Calculated properties

r2SCAN meta-GGA gives monoclinic Fe9Ge (No. 12) a field gradient Vzz (Ge) of 1.03 ×10²¹ V/m², a field gradient's asymmetry (Ge) of 0.84, a quadrupole coupling size (Ge) of 4.87 MHz and a highest NQR line (Ge) of 0.762 MHz.
r2SCAN+rVV10 gives C10H15N5O2 (P-1) a hole mass (at 12° from c) of 2.7 m_e, a hole mass (at 12° from the normal to the ac plane) of 3.7 m_e and a hole mass (at 12° from a) of 7.5 m_e.
r2SCAN meta-GGA predicts that tetragonal AlGa2Mg (No. 123) has a resistivity times mean free path along worst axis of 7.23 ×10⁻¹⁶ Ω m².
r2SCAN meta-GGA gives orthorhombic AuBiCSc4 (No. 63) an absorption of a small sphere in water (400 to 700 nm) of 14 μm²/μm³ and an absorption of a small sphere in water (700 to 1350 nm) of 6.3 μm²/μm³.